Sc4Mg3 in I4/mmm by r²SCAN → average Bader charge of Mg -0.47 e
Pt₆Pd₆Sr in Immm by r²SCAN → average Bader charge of Sr 1.46 e, average Bader charge of Pd 0.03 e, average Bader charge of Pt -0.27 e
BiBa₃As in P2₁/c by r2SCAN+rVV10 → average Bader charge of Ba 1.24 e, average Bader charge of Bi -1.83 e, average Bader charge of As -1.88 e
CaFe2O4-type Gd₂BaO₄ by r²SCAN → average Bader charge of Ba 1.51 e, average Bader charge of Gd 2.10 e, average Bader charge of O -1.43 e
PdMn₄S₈ in C2/m by r²SCAN → average Bader charge of Mn 1.31 e, average Bader charge of Pd 0.46 e, average Bader charge of S -0.71 e
Ir₃Ag₂O₈ in C2/m by r²SCAN → average Bader charge of Ag 0.82 e, average Bader charge of Ir 1.87 e, average Bader charge of O -0.91 e
SrCoS₂O₈ in R-3 by r2SCAN+U → average Bader charge of Sr 1.73 e, average Bader charge of Co 1.53 e, average Bader charge of S 4.07 e, average Bader charge of O -1.42 e
Cu₂PdCa₈ in Cm by r²SCAN → average Bader charge of Ca 1.05 e, average Bader charge of Pd -3.00 e, average Bader charge of Cu -2.69 e
InAu₄La₂Si₃ in P-4m2 by r²SCAN → average Bader charge of La 1.64 e, average Bader charge of Au -1.11 e, average Bader charge of In 0.48 e, average Bader charge of Si 0.22 e
AcNpO₆H₂ in P-1 by r²SCAN → average Bader charge of Ac 2.43 e, average Bader charge of Np 2.96 e, average Bader charge of O -1.10 e, average Bader charge of H 0.61 e
LaMg2GaSi in I4mm by r²SCAN → average Bader charge of La 1.39 e, average Bader charge of Mg 1.46 e, average Bader charge of Ga -2.10 e, average Bader charge of Si -2.21 e
AlTaRu₂ in P4/mmm by r²SCAN → average Bader charge of Ru -1.66 e, average Bader charge of Ta 1.37 e, average Bader charge of Al 1.95 e